First-principles data

According to HSE, a neutral missing iodine atom (v_{I}) (14-fold site) in I₅InPb₂ (Fmmm, #69) (32-atom cell) has a theoretical maximum gap around the Fermi energy of 2.467 eV and a theoretical occupied-unoccupied gap of 0.000 eV. In experiments on As2SSe2 (amorphous), the optical gap is 1.62 eV (298 K, glass; edge at 15% transmission, 0.178 cm thick (absorption about 8 cm-1), optical transmission). According to mBEEF, As₂SSe₂ (C2/m, #12) has a theoretical maximum gap around the Fermi energy of 0.909 eV and a theoretical occupied-unoccupied gap of 0.909 eV.